DFT results

At the r²SCAN level, HfSnSi2O8 in P2 shows a ΔEf of -2.71 eV/atom.
At the GGA-PBEsol level, Zn4MgO5 in Imm2 (under uniaxial strain of +2.4% in the [010] direction) shows an electron effective mass m* of 0.18 m_e.
At the r²SCAN level, TiSc2SrO6 in R32 (lattice fixed to that of BaSc2TiO6) (remark: doubtful) shows a directionally averaged hole effective mass (harmonic mean) of 1.729 m_e.
According to MS2, AlYGe in I4_1md (remark: doubtful) has an electronic DOS in a window of about ±0.2 eV centered on the Fermi energy of 0.119 states/eV per atom.
At the PBEsol+U level, TiZrMgBaO6 in F-43m shows a V/N of 13.1 Å³/atom.
According to GFN1-xTB (tight binding), GaAlP2 in P-4m2 (-3% biaxial (001) strain at constant perpendicular cell length) has an E(ε) − E(0) of 19.91 meV/atom and a mean in-plane stress σ∥ (positive = tensile) of -5.278 GPa.
At the revPBE level, LaBiAl2O6 in I-42m (remark: doubtful: it includes the strain energy of another functional's geometry) shows a ΔEf of -2.47 eV/atom.
According to GFN1-xTB (tight binding), AlGa3O6 in R3 ((0001)-plane biaxial strain: -3%) has a V/N of 9.9 Å³/atom.
At the GGA-PBEsol level, MnTaSi in P-62m shows a volumetric mass density of 10.98 g cm⁻³, a mean nearest-neighbour (NN) spacing of 2.432 Å, a cell length a of 6.333 Å, a c lattice constant of 3.448 Å and a mean bond length between the Ta site and its 11 nearest neighbours of 2.713 Å.
According to r²SCAN, Cd3ZnSe4 in P-43m has a V/N of 27.2 Å³/atom.
In the lab, In (I4/mmm) shows a = 4.598 Å (tetragonal, 298 K, face-centred cell). According to GGA-PBE, In in I4/mmm (remark: doubtful: the cell's symmetry or starting geometry may have kept it from a lower structure) has a cell length a of 3.459 Å, a c lattice constant of 4.594 Å and a mean nearest-neighbour (NN) spacing of 3.355 Å.
At the CHGNet 0.3.0 (machine-learned potential) level, CoBaSO in Cmcm shows a V/N of 20.2 Å³/atom.